First-principles data

CaAgSeF in P4/nmm, no. 129 was studied in r2SCAN + spin-orbit coupling, where its equilibrium electron-hole pair density of the undoped crystal at 900 K equals 7.9e+15 cm⁻³.
Within r2SCAN + spin-orbit coupling, half-Heusler HfIrSb in F-43m is found to have an equilibrium electron-hole pair density of the undoped crystal at 600 K of 3.3e+14 cm⁻³ and an equilibrium electron-hole pair density of the undoped crystal at 900 K of 3.4e+16 cm⁻³.
VN in I4₁md, no. 109 was studied in r2SCAN + spin-orbit coupling (remark: The undoped crystal's own electrons and holes change the coefficient by 10 μV/K or more up to 10¹⁹ per cm³ at 300 K, up to 10²⁰ at 600 K and up to 10²⁰ at 900 K, and the second set's often at heavier doping and lower temperature too. Those values hang on the gap, and on giving electrons and holes the same relaxation time. r2SCAN usually makes a gap too narrow. HSE06 gives these bands a gap of 0.34 eV), where its equilibrium electron-hole pair density of the undoped crystal at 300 K equals 4.8e+18 cm⁻³, its equilibrium electron-hole pair density of the undoped crystal at 600 K equals 3.8e+19 cm⁻³ and its equilibrium electron-hole pair density of the undoped crystal at 900 K equals 1.2e+20 cm⁻³.
costibite CoSbS was studied in HSE06 + spin-orbit coupling, where its equilibrium electron-hole pair density of the undoped crystal at 300 K equals 2.4e+14 cm⁻³, its equilibrium electron-hole pair density of the undoped crystal at 600 K equals 2.4e+17 cm⁻³ and its equilibrium electron-hole pair density of the undoped crystal at 900 K equals 3.6e+18 cm⁻³.